First-principles data

Within SCAN, AuSbAs (P213) is found to have a reflectance at 589 nm of 60.99 %, a refractive index at 589 nm of 3.994, an extinction coefficient at 589 nm of 4.002, a refractive index at 193 nm of 1.110 and an extinction coefficient at 193 nm of 1.973. Within r²SCAN, Ta3W2Mo3 (Pmmm) (+1% biaxial strain parallel to (001)) is found to have a reflectance at 589 nm of 54.91 %, a refractive index at 589 nm of 3.235, an extinction coefficient at 589 nm of 3.281, a refractive index at 193 nm of 1.263 and an extinction coefficient at 193 nm of 3.295. Within TM, Pt5Cd (Cmmm) is found to have a reflectance at 589 nm of 72.03 %, a refractive index at 589 nm of 2.283, an extinction coefficient at 589 nm of 4.677, a refractive index at 193 nm of 1.687 and an extinction coefficient at 193 nm of 1.568. Within r²SCAN, Zn3Lu4Ga (P4/mmm) is found to have a reflectance at 589 nm of 57.06 %, a refractive index at 589 nm of 3.121, an extinction coefficient at 589 nm of 3.477, a refractive index at 193 nm of 1.313 and an extinction coefficient at 193 nm of 1.468. Within WC, TaRu (P4/mmm) (-0.5% biaxial strain in the (100) plane) is found to have a reflectance at 589 nm of 52.34 %, a refractive index at 589 nm of 4.274, an extinction coefficient at 589 nm of 2.837, a refractive index at 193 nm of 1.265 and an extinction coefficient at 193 nm of 3.160. Within PBEsol, Cu4Se3 (I41/amd) is found to have a reflectance at 589 nm of 29.77 %, a refractive index at 589 nm of 2.222, an extinction coefficient at 589 nm of 1.508, a refractive index at 193 nm of 1.697 and an extinction coefficient at 193 nm of 1.515. Within LDA, HfS2 (P63/mmc) (constrained to the TiS2 lattice) is found to have a reflectance at 589 nm of 24.32 %, a refractive index at 589 nm of 2.165, an extinction coefficient at 589 nm of 1.194, a refractive index at 193 nm of 2.716 and an extinction coefficient at 193 nm of 1.810. In experiments on unstrained HfS2 (P-3m1), the refractive index is 2.49. CoSnTe (P21/c) (constrained to the RhSnTe lattice) was studied in PBEsol, where its reflectance at 589 nm equals 55.05 %, its refractive index at 589 nm equals 4.242, its extinction coefficient at 589 nm equals 3.204, its refractive index at 193 nm equals 0.961 and its extinction coefficient at 193 nm equals 2.095.